Computed values

When VNi4Cu3 (No. 139) is calculated with r2SCAN, the V 3d contribution to N(E_F) in states per eV per V atom is 1.31, the Ni 3d contribution to N(E_F) in states per eV per Ni atom is 0.70 and the Cu 3d contribution to N(E_F) in states per eV per Cu atom is 0.28. When Sc3AuSi3 (No. 12) is calculated with r2SCAN, the Sc 3d contribution to N(E_F) in states per eV per Sc atom is 0.75, the Au 5d contribution to N(E_F) in states per eV per Au atom is 0.089 and the Si 3p contribution to N(E_F) in states per eV per Si atom is 0.15. When ErCu2Ge2 (No. 139) is calculated with r2SCAN, the Er 5d contribution to N(E_F) in states per eV per Er atom is 0.35, the Cu 3d contribution to N(E_F) in states per eV per Cu atom is 0.073, the Ge 4s contribution to N(E_F) in states per eV per Ge atom is 0.015 and the Ge 4p contribution to N(E_F) in states per eV per Ge atom is 0.19. When YAg2Zn2 (No. 139) is calculated with r2SCAN, the Y 4d contribution to N(E_F) in states per eV per Y atom is 1.20, the Ag 4d contribution to N(E_F) in states per eV per Ag atom is 0.050 and the Zn 3d contribution to N(E_F) in states per eV per Zn atom is 0.011.